According to r2SCAN meta-GGA, LaPt4Sn2 in I4/mcm has an interband ε2 at 0.5 eV of 35, an interband ε2 at 0.75 eV of 29, an interband ε2 at 1 eV of 25, an interband ε2 at 1.25 eV of 19, an interband ε2 at 1.5 eV of 16 and an interband ε2 at 2 eV of 23.